DFT results

D019 Mg3Sn, at a temperature of 300 K | r2SCAN meta-GGA | cubic-to-harmonic force ratio in percent at classical thermal displacements 22 | % of heat-carrying phonon scattering from 4ph processes 7 | percentage of lattice thermal conductivity from wave-like tunnelling 17
Cu3NbTe2Se2 [#35], at a temperature of 300 K | r2SCAN+rVV10 | median MFP of heat-carrying phonons 86 nm | median speed of heat-carrying phonons 1.8 km s⁻¹ | median lifetime of the phonons responsible for heat conduction 41 ps
YRu4P12 [Im-3], P 2p3/2 core level | HSE06 hybrid DFT | binding energy with respect to E_F 128.58 eV
Mg2(SeO3)F2 [#62], at a temperature of 600 K | r2SCAN meta-GGA | lattice contribution to the thermal conductivity 3.5 W/(m K) | monoisotopic lattice thermal conductivity 3.5 W/(m K) | lattice thermal conductivity including grain-boundary scattering (100 nm grains) 2.9 W/(m K) | lattice thermal diffusivity 1.1 mm²/s | isochoric heat capacity Cv 3.27 MJ/(m³ K) | mode-heat-capacity-weighted average anharmonic linewidth as a percentage of frequency 3.5
Cu2Al3 [P-3m1], at 600 K | r2SCAN meta-GGA | cubic-to-harmonic force ratio in percent at classical thermal displacements 27 | % of heat-carrying phonon scattering from 4ph processes 14 | percentage of lattice thermal conductivity from wave-like tunnelling 7
apatite-type Ba5V3O12F | r2SCAN meta-GGA | √⟨u²⟩ per Cartesian component for Ba at 298 K 0.097 Å | √⟨u²⟩ per Cartesian component for V at 298 K 0.083 Å | √⟨u²⟩ per Cartesian component for O at 298 K 0.121 Å | √⟨u²⟩ per Cartesian component for F at 298 K 0.172 Å
Ba2LaInS5 [#36], at a temperature of 600 K | r2SCAN+rVV10 | median MFP of heat-carrying phonons 3.6 nm | median speed of heat-carrying phonons 1.7 km s⁻¹ | median lifetime of the phonons responsible for heat conduction 2.5 ps
SrYCuTe2S [Cmcm], electrons | r2SCAN+SOC (remark: The undoped crystal's own electrons and holes change the coefficient by 10 μV/K or more up to 10¹⁸ per cm³ at 900 K, and the second set's often at heavier doping and lower temperature too. Those values hang on the gap, and on giving electrons and holes the same relaxation time. r2SCAN usually makes a gap too narrow. HSE06 gives these bands a gap of 1.04 eV) | thermoelectric power at 600 K and a carrier density of 1e+18 cm⁻³ -493 uV/K | thermoelectric power at 600 K and a carrier density of 1e+19 cm⁻³ -300 uV/K | thermoelectric power at 600 K and a carrier density of 1e+20 cm⁻³ -126 uV/K
calcium hafnate [#148] | r2SCAN meta-GGA | E_f -3.62 eV atom⁻¹ [experimental value: CaHfO3 (Pnma): formation enthalpy -433 kcal/mol (298 K)]
NaCdAs [#62], hole-type charge carriers | HSE06+SOC | thermoelectric power at 300 K and a carrier density of 1e+18 cm⁻³ 372 uV/K | thermoelectric power at 300 K and a carrier density of 1e+19 cm⁻³ 245 uV/K | thermoelectric power at 300 K and a carrier density of 1e+20 cm⁻³ 117 uV/K | thermoelectric power at 300 K and a carrier density of 1e+21 cm⁻³ 40 uV/K
La2IrAu3Ge4 [#99] | PBEsol+SOC | transition temperature T_c calculated with μ* set to 0.10 0.72 K | transition temperature T_c calculated with μ* set to 0.16 0.15 K
CuAlSeS [#9], at a temperature of 300 K | r2SCAN meta-GGA | a-axis phonon thermal conductivity κ_ph 5.8 W/(m K) | LTC along the b-axis 5.1 W/(m K) | lattice thermal conductivity along the c axis 6.2 W/(m K)
Sr3In11 [#71] | r2SCAN meta-GGA | frequency-pressure slope of the highest phonon mode 6.4 cm-1/GPa | γ_i of the highest-frequency mode 1.60 | minimum phonon Gruneisen parameter with a low-frequency cutoff of 50 cm-1 1.3 | bulk modulus 40 GPa
Mg6ZrO8 [Fm-3m] | r2SCAN meta-GGA | highest polar LO phonon frequency 710 cm^-1
BaCaCrF7 [P2/c], at 300 K | r2SCAN+U | upper cut-off frequency enclosing 50% of the integrated spectral thermal conductivity κ(ω) for 100 nm grains 51 cm^-1 | upper cut-off frequency enclosing 90% of the integrated spectral thermal conductivity κ(ω) for 100 nm grains 250 cm^-1
CdI2-type nickel ditelluride | r2SCAN meta-GGA | plasma energy ħω_p 4.7 eV | v_F,rms 0.63 ×10⁶ m/s | density of states at the Fermi level for both spins 0.49 per eV per atom | electron-phonon coupling strength 0.47 | transport electron-phonon coupling constant 0.49 | energy below which phonons contribute 50% of the transport coupling constant λ_tr 11 meV